Formula & Space group & Theory & Magnetic moment [μB/atom] \\
\hline
Ba$_2$CuO$_2$Br & R$\bar{3}$m, no. 166 & r2SCAN+rVV10 & 0.00 \\